{"compound": "AgCuAl4", "space_group": "#156", "method": "SevenNet-l3i5 (machine-learned potential)", "lowest optical phonon at the zone centre (negative if imaginary) [cm⁻¹]": 52.59}
{"compound": "Ca2RhF8", "space_group": "#12", "method": "PBEsol", "lowest optical phonon at the zone centre (negative if imaginary) [cm⁻¹]": 101.0}
{"compound": "TiTa2W2Mo4", "space_group": "#12", "method": "PBEsol", "lowest optical phonon at the zone centre (negative if imaginary) [cm⁻¹]": 114.8}
{"compound": "MgPb3S2Se2", "space_group": "#166", "method": "PET-OMat-S (machine-learned potential)", "lowest optical phonon at the zone centre (negative if imaginary) [cm⁻¹]": 40.04}
{"compound": "TaMoAs2", "space_group": "#164", "method": "MACE-MPA-0 (machine-learned potential)", "lowest optical phonon at the zone centre (negative if imaginary) [cm⁻¹]": 120.4}
{"compound": "HfZr2NbN4", "space_group": "P4/mmm", "method": "PET-OMat-S (machine-learned potential)", "lowest optical phonon at the zone centre (negative if imaginary) [cm⁻¹]": 108.4}
{"compound": "AgP3O8", "space_group": "#12", "method": "PBEsol", "lowest optical phonon at the zone centre (negative if imaginary) [cm⁻¹]": -64.87}
{"compound": "Li5CuO4", "space_group": "#2", "method": "SevenNet-0 (machine-learned potential)", "lowest optical phonon at the zone centre (negative if imaginary) [cm⁻¹]": 144.6}
{"compound": "VWAsP", "space_group": "Pmn21", "method": "SevenNet-0 (machine-learned potential)", "lowest optical phonon at the zone centre (negative if imaginary) [cm⁻¹]": 64.11}
{"compound": "CsAuH3", "space_group": "#139", "method": "PBEsol", "lowest optical phonon at the zone centre (negative if imaginary) [cm⁻¹]": 33.82}
{"compound": "Ti2RuAu", "space_group": "P4/mmm", "method": "PET-OMat-S (machine-learned potential)", "lowest optical phonon at the zone centre (negative if imaginary) [cm⁻¹]": 80.82}
{"compound": "BiSbSe2Te", "space_group": "#11", "method": "rVV10", "lowest optical phonon at the zone centre (negative if imaginary) [cm⁻¹]": 36.96}